Calculations on the (001) surface plane of RbSnCl2I (space group P2_1/m, monoclinic) (d_slab = 8.2 Å) with r2SCAN yield a γ_surf of 0.1 J m-2.
With HSE06, we obtain for TaSi7C8 (space group R3m, rhombohedral) a formation energy per atom of -0.2 eV per atom.